Computed values

perfluoromethane in I-43m was studied in BSE on r2SCAN, where its X-ray linear dichroism (XLD) at the carbon K edge equals 0.00 Mb and its BSE depth of the lowest-energy C K-edge XAS peak below the CBM equals 6.1 eV.